First-principles data

LuPaRh2 in P21/c by DFT-PBEsol => formation energy -0.8 eV/atom
BaBiF6 in P1 by r2SCAN+rVV10 => formation energy -3.1 eV/atom
Cs3Au2N3 in P-3m1, trigonal by r2SCAN+rVV10 => formation energy -0.2 eV/atom
KRe2N5 in P31m, trigonal, no spin by r2SCAN+rVV10 => formation energy -0.1 eV/atom
K2P4O11 in P1 by DFT (r2SCAN) => formation energy -2.3 eV/atom
Tl6Co2Cl11 in P1, triclinic by r2SCAN+U => formation energy -1.1 eV/atom
Cr4NiB4H in Immm, orthorhombic by DFT (r2SCAN) => formation energy -0.3 eV/atom
LaSbSe in P21/m, monoclinic, no spin by DFT (r2SCAN) => formation energy -1.8 eV/atom
La3Au3PbSn2 in P63mc, hexagonal by DFT (r2SCAN) => formation energy -0.9 eV/atom
double perovskite Ca2ScOsO6 by DFT (r2SCAN) => formation energy -2.8 eV/atom
KRh2GeP in Pnma, orthorhombic by r2SCAN+rVV10 => formation energy -0.7 eV/atom
cubic perovskite RbHgF3 in Pm-3m, cubic by PBE0 => formation energy -2.1 eV/atom